At the rev-vdW-DF2 level, As₂BrCa₄H [R-3m, No. 166] shows an electron effective mass m* of 0.63 mₑ.
According to HSE06, CsNaZn2Sb2 [P-3m1] has an electron effective mass m* of 0.12 mₑ.